First-principles data

Task: estimate the RPBE + defect scattering theory result for C at the Si position (CSi) in TiSi2 in Fddd (lattice parameters ordered a < b < c) (remark: not checked against measurements; another form has nearly the same energy).
Answer: average residual resistivity per at.% over crystal directions, dilute limit 7.66 μΩ cm per at.%

Q: What does PBEsol on HSE06 geometries give for Y on Si's site in α-quartz SiO2 in P3221 (charge 0, spin 1/2, about C1 symmetry, nucleus: Y with 6 O at 2.02 to 2.88 Å, part of the defect, 2.59 Å from the atom with the most spin)?
A: The spin density integrated over the atom's Voronoi cell is -0.005 electrons.

Q: What does transition-state theory on rev-vdW-DF2//r²SCAN+rVV10 give for the reaction BCl3 → BCl2* + Cl* on H-passivated Si(100)-2×1 with each dimer atom bonded to one H (lateral cell area 1.18 nm², under 10 Pa of gas) (remark: this method missed its lab check on sticking probabilities; with estimated vibrations)?
A: The base-10 logarithm of the unimolecular rate constant from the adsorbed state in s⁻¹ at 250 °C is -5.1.

Task: estimate the rev-vdW-DF2//r²SCAN+rVV10 result for initially bare AlN(10-10), after replacing 2.2 N per nm² by 3 F each (simulation cell with a 0.93 nm² cross-section parallel to the surface).
Answer: shift of the vacuum level from the unmodified surface, relative to the potential deep in the slab 2.31 eV